Simulation summary

HSE06+D3 gives RbTaI6 (C2/m) an avg. NN distance at the Rb site (6 neighbors) of 3.949 Å.